Simulation summary

Q: What does DFT-HSE06 give for the (P_Si–V_Si) defect complex in beta-silicon nitride (remark: P_Si–v_Si(-5) may not be converged; P_Si–v_Si can rearrange into a lower defect; some electrons of P_Si(-3) may be the host's own; v_Si(-4) may not be converged; v_Si can rearrange into a lower defect)?
A: The binding energy (positive if they attract) (Fermi level at the conduction band's bottom) is -2.03 eV.

Q: What does r²SCAN+rVV10 give for the (001) surface of SrSn2Se3 (Immm) (ending in half a plane of SrSe over SnSe)?
A: The calculated gap at face is 0.70 eV.